At the r²SCAN level, a neutral Br vacancy in Li6PO5Br in F-43m (52-atom cell) shows a total spin magnetic moment of the cell of 1 μ_B and a max. atomic spin moment ms of 0.012 μ_B.
At the r²SCAN level, Sn incorporated on the Al sublattice (Sn_{Al}) (site 1 of 4) in trigonal GaAl2AsSb2 in P3m1 (on 1 of 16 sublattice sites) (remark: doubtful: the moment doesn't fit the electron count, so bands are partly filled on this k-mesh) shows a total spin magnetic moment of the cell of 0.556 μ_B and a max. atomic spin moment ms of 0.088 μ_B.
At the r²SCAN level, the neutral Zn vacancy (V_{Zn}) (site 3 of 7) in trigonal CdZn7O8 in P3m1 (supercell size: 48 atoms) (remark: doubtful) shows a total spin magnetic moment of the cell of 1.99 μ_B.
At the r²SCAN level, the neutral Bi vacancy (V_{Bi}) (site 1 of 2) in rhombohedral CaBi2ZrO6 in R3 (supercell size: 30 atoms) shows a total spin magnetic moment of the cell of 1 μ_B and a max. atomic spin moment ms of 0.311 μ_B.
At the GGA-PBEsol level, the neutral Rb vacancy (V_{Rb}) in tetragonal RbNbAsO5Cl in P4/nmm (supercell size: 36 atoms) shows a total spin magnetic moment of the cell of 1 μ_B and a max. atomic spin moment ms of 0.171 μ_B.
At the GGA-PBEsol level, Ca incorporated on the Na sublattice (Ca_{Na}) (8-fold site) in orthorhombic Na2UTeO7 in Ama2 (on 1 of 8 sublattice sites) shows a total spin magnetic moment of the cell of 1 μ_B and a max. atomic spin moment ms of 0.181 μ_B.
According to GGA-PBEsol, Ag substituting for Mg in MgO in Fm-3m (1 in 16) has a total spin magnetic moment of the cell of 1 μ_B and a max. atomic spin moment ms of 0.415 μ_B.
According to r²SCAN, Cu substituting for Hg (next to 4 Te) in Hg2ZnSTe2 in P3m1 (1 in 8) (remark: doubtful: the moment doesn't fit the electron count, so bands are partly filled on this k-mesh) has a total spin magnetic moment of the cell of 0.667 μ_B and a max. atomic spin moment ms of 0.107 μ_B.
According to GGA-PBEsol, the neutral K vacancy (V_{K}) in rhombohedral KCrSeTe in R3m (supercell size: 28 atoms) (remark: doubtful: the moment doesn't fit the electron count, so bands are partly filled on this k-mesh) has a total spin magnetic moment of the cell of 20.44 μ_B and a max. atomic spin moment ms of 3.009 μ_B.
According to DFT-LDA, Rh incorporated on the Ta sublattice (Rh_{Ta}) in orthorhombic Ta2O5 in Pmmn (x_Rh = 25%) (remark: doubtful) has a total spin magnetic moment of the cell of 0.111 μ_B and a max. atomic spin moment ms of 0.076 μ_B.
At the LAK level, W incorporated on the Al sublattice (W_{Al}) (site 1 of 4) in kyanite (Al2SiO5) (on 1 of 8 sublattice sites) shows a total spin magnetic moment of the cell of 3 μ_B and a max. atomic spin moment ms of 2.319 μ_B.
At the DFT-LDA level, Se incorporated on the Cl sublattice (Se_{Cl}) (next to 2 Cd) in monoclinic K2CdCl4 in C2/m (on 1 of 16 sublattice sites) shows a total spin magnetic moment of the cell of 1 μ_B and a max. atomic spin moment ms of 0.736 μ_B.
According to AM05, the neutral In vacancy (V_{In}) (site 3 of 8) in rhombohedral In8P3As5 in R3m (supercell size: 48 atoms) (remark: doubtful: the moment doesn't fit the electron count, so bands are partly filled on this k-mesh) has a total spin magnetic moment of the cell of 1.147 μ_B and a max. atomic spin moment ms of 0.290 μ_B.
According to GGA-PBEsol, Sc incorporated on the Gd sublattice (Sc_{Gd}) in zircon-type GdVO4 (on 1 of 6 sublattice sites) has a total spin magnetic moment of the cell of 35 μ_B and a max. atomic spin moment ms of 6.808 μ_B.
At the r²SCAN level, the neutral K vacancy (V_{K}) in hexagonal K2NaBi in P6_3/mmc (supercell size: 32 atoms) (remark: doubtful: the moment doesn't fit the electron count, so bands are partly filled on this k-mesh) shows a total spin magnetic moment of the cell of 0.615 μ_B and a max. atomic spin moment ms of 0.104 μ_B.
At the r²SCAN level, Sr incorporated on the La sublattice (Sr_{La}) in monoclinic Ba2LaTaO6 in C2/m (on 1 of 4 sublattice sites) shows a total spin magnetic moment of the cell of 1 μ_B and a max. atomic spin moment ms of 0.068 μ_B.